First-principles data

With r2SCAN, we obtain for an O atom (bonded to 2 In and 1 Ga; 3.90 Å from the defect) at an O vacancy (charge 0; the missing O was bonded to 1 Ga and 2 Zn; nearest metals Zn at 1.4 Å, Zn at 1.6 Å, Ga at 1.6 Å, Zn at 3.5 Å and Ga at 3.6 Å) in amorphous InGaZnO4 of low density (5.24 g/cm³) (remark: not checked against measurements; a learned potential made the glass; with the core hole its sign may differ) an initial-state O 1s binding-energy shift (relative to its element's mean in the defect-free film) of -0.62 eV and an initial-state O 1s binding-energy shift (relative to the same atom without the defect) of 0.01 eV.

Calculations on the reaction O-H* + MoO2Cl2 → O-MoO2Cl* + HCl at a full inhibitor layer of tris(dimethylamino)(methyl)silane (bound by SiMe(NMe2)3 + H* → SiC5H15N2* + C2H7N; 1.4 per nm²) on amorphous SiO₂ film surface with an areal OH density of 4.1/nm² (1.45 nm² surface unit cell, gas-phase pressure of 10 Pa) with transition-state theory on HSE06-D3(BJ)//r²SCAN+rVV10 (remark: not checked against measurements; one patch of a glass that a learned potential made; the slab has a lower form; with estimated vibrations) yield a Arrhenius activation energy of the reaction from the adsorbed state (400 °C) of 0.70 eV, a log10 of the rate constant of the reaction from the adsorbed state in s⁻¹ (400 °C) of 8.0, a log10 of the reverse rate constant in s⁻¹ (400 °C) of 12.3 and a log10 of the reaction probability per collision (400 °C) of -5.2.